DFT results

We ran r2SCAN on intermetallic FeCo$_{2}$Ir$_{2}$ in R-3m and found that its magnetization M is 0.19 μ_B/atom.

We ran PBE on cubic antiperovskite La$_{3}$AlN and found that its magnetization M is 0.00 μ_B/atom.

We ran r²SCAN+U on NiF$_{3}$ (nickel fluoride) in R-3 and found that its magnetization M is 0.25 μ_B/atom.

When La$_{2}$(CN$_{2}$)NCl in Cmmm is calculated with r2SCAN, the magnetization M is 0.00 μ_B/atom.

When K2CoMnO4 in I-4 is calculated with r2SCAN, the magnetization M is 0.00 μ_B/atom.

We ran r²SCAN+rVV10 on LiReO$_{4}$ (lithium rhenium oxide) in P31c and found that its magnetization M is 0.00 μ_B/atom.

We ran r2SCAN on LuB$_{3}$O$_{6}$ in P2$_{1}$ and found that its magnetization M is 0.00 μ_B/atom.

We ran PBE on simple cubic Ge and found that its magnetization M is 0.00 μ_B/atom.

We ran PBE on LaAuGe (lanthanum gold germanide) in F-43m and found that its magnetization M is 0.00 μ_B/atom.

We ran PBE on Th2Pt2In in P4/mbm and found that its magnetization M is 0.00 μ_B/atom.

When LuTaO4 in I41/amd is calculated with r2SCAN, the magnetization M is 0.00 μ_B/atom.

We ran r2SCAN on Cs3SnF5 in I4cm and found that its magnetization M is 0.00 μ_B/atom.

We ran r2SCAN on Mn2(CO3)F2 in C2 and found that its magnetization M is 0.00 μ_B/atom.

We ran r²SCAN+rVV10 on RbLuTe2 in P-3m1 and found that its magnetization M is 0.00 μ_B/atom.

When WNBr3 in Pmc21 is calculated with r²SCAN+rVV10, the magnetization M is 0.00 μ_B/atom.

We ran r²SCAN+rVV10 on Rb$_{2}$FeBr$_{5}$ (rubidium iron bromide) in P4/mmm and found that its magnetization M is 0.00 μ_B/atom.

When NaIO$_{4}$ in P2$_{1}$2$_{1}$2 is calculated with r2SCAN, the magnetization M is 0.00 μ_B/atom.

We ran r2SCAN on intermetallic Zr$_{6}$RuZn$_{2}$ in P-62m and found that its magnetization M is 0.00 μ_B/atom.

We ran PBE on NbCrAs (niobium chromium arsenide) in Pnma and found that its magnetization M is 0.57 μ_B/atom.

When KNa$_{4}$CuO$_{3}$ (potassium sodium copper oxide) in P4mm is calculated with r2SCAN, the magnetization M is 0.00 μ_B/atom.

We ran LDA on PbGeO3 in Pm-3m and found that its magnetization M is 0.00 μ_B/atom.

When Rb$_{3}$Au$_{2}$Cl (rubidium gold chloride) in P-3m1 is calculated with r2SCAN, the magnetization M is 0.00 μ_B/atom.

We ran HSE06 on LiHF2 in R-3m and found that its magnetization M is 0.00 μ_B/atom.

We ran HSE06 on LaLuY$_{2}$O$_{6}$ (lanthanum lutetium yttrium oxide) in R3 and found that its magnetization M is 0.00 μ_B/atom.